Simulation summary

Task: estimate the r2SCAN result for Fe₂Sc [Fd-3m, No. 227].
Answer: CIE L* 81, CIE a* 3, CIELAB b* 6 and CIELAB chroma C* 6

Q: What does r2SCAN give for Ba2Pt6SnSb [C2/m]?
A: The CIE L* is 79, the CIE a* is 0.00, the CIELAB b* is 2 and the CIELAB chroma C* is 2.

Task: estimate the r2SCAN result for Cu3Au5 [P4/mmm].
Answer: CIE L* 82, CIE a* 3, CIELAB b* 11 and CIELAB chroma C* 11

Q: What does r2SCAN give for La2Ni4Ga5 [Fmmm]?
A: The CIE L* is 76, the CIE a* is -1, the CIELAB b* is 2 and the CIELAB chroma C* is 3.

Task: estimate the r2SCAN result for GaZnTi₄C₂ [P-6m2, No. 187].
Answer: CIE L* 72, CIE a* 0.00, CIELAB b* -4 and CIELAB chroma C* 4

Q: What does r2SCAN give for AlGa₂Hf [I4/mmm, No. 139]?
A: The CIE L* is 78, the CIE a* is 0.00, the CIELAB b* is -8 and the CIELAB chroma C* is 8.

Task: estimate the r2SCAN result for Ba₂Pd₆GeBi [C2/m, No. 12].
Answer: CIE L* 76, CIE a* -1, CIELAB b* 0.00 and CIELAB chroma C* 1

Q: What does r2SCAN give for GaZnBa [Cmce, No. 64]?
A: The CIE L* is 75, the CIE a* is 6, the CIELAB b* is 10 and the CIELAB chroma C* is 12.

Q: What does r2SCAN give for Al₂ZrB₆ [P6/mmm, No. 191]?
A: The CIE L* is 75, the CIE a* is 4, the CIELAB b* is 3 and the CIELAB chroma C* is 5.

Task: estimate the r2SCAN result for InAgRhSc [F-43m, No. 216].
Answer: CIE L* 70, CIE a* 3, CIELAB b* -7 and CIELAB chroma C* 7

Task: estimate the r2SCAN result for W₅Ta₆Ti [Immm, No. 71].
Answer: CIE L* 75, CIE a* 3, CIELAB b* 1 and CIELAB chroma C* 3

Task: estimate the r2SCAN result for Mo₂Ti [I4/mmm, No. 139].
Answer: CIE L* 82, CIE a* 1, CIELAB b* -1 and CIELAB chroma C* 1

Q: What does r2SCAN give for Ca2Ga3Al5 [P-4m2]?
A: The CIE L* is 82, the CIE a* is 0.00, the CIELAB b* is -3 and the CIELAB chroma C* is 3.

Q: What does r2SCAN give for BaYSn3 [Cmcm]?
A: The CIE L* is 73, the CIE a* is 1, the CIELAB b* is -4 and the CIELAB chroma C* is 4.

Q: What does r2SCAN+rVV10 give for Hg₄TeSeS₂ [I-42m, No. 121]?
A: The CIE L* is 63, the CIE a* is -1, the CIELAB b* is 2 and the CIELAB chroma C* is 3.

Q: What does r2SCAN give for Sc4Rh5Cu [P4/mmm]?
A: The CIE L* is 74, the CIE a* is 5, the CIELAB b* is 10 and the CIELAB chroma C* is 11.

Q: What does r2SCAN give for MgYLa [I4mm, No. 107]?
A: The CIE L* is 83, the CIE a* is -2, the CIELAB b* is 0.00 and the CIELAB chroma C* is 2.

Task: estimate the r2SCAN+rVV10 result for Hf2AsTe2 [R-3m].
Answer: CIE L* 67, CIE a* -1, CIELAB b* 2 and CIELAB chroma C* 2

Q: What does r2SCAN give for Ga₅NiCa [P4/mmm, No. 123]?
A: The CIE L* is 86, the CIE a* is -2, the CIELAB b* is 1 and the CIELAB chroma C* is 2.

Q: What does r2SCAN give for Co₂ScGe₂ [I4/mmm, No. 139]?
A: The CIE L* is 71, the CIE a* is 4, the CIELAB b* is -3 and the CIELAB chroma C* is 5.

Q: What does r2SCAN give for Zn₃Cu₁₃ [P-6m2, No. 187]?
A: The CIE L* is 90, the CIE a* is 1, the CIELAB b* is 9 and the CIELAB chroma C* is 10.

Task: estimate the r2SCAN result for Ru₅Nb₂TaB₂ [P4/mbm, No. 127].
Answer: CIE L* 80, CIE a* -1, CIELAB b* 0.00 and CIELAB chroma C* 1

Task: estimate the r2SCAN result for SnRh₂LaGe [P4/nmm, No. 129].
Answer: CIE L* 75, CIE a* 4, CIELAB b* 5 and CIELAB chroma C* 6

Q: What does r2SCAN give for Sn₂PdMg₆ [P-62m, No. 189]?
A: The CIE L* is 87, the CIE a* is -1, the CIELAB b* is 4 and the CIELAB chroma C* is 4.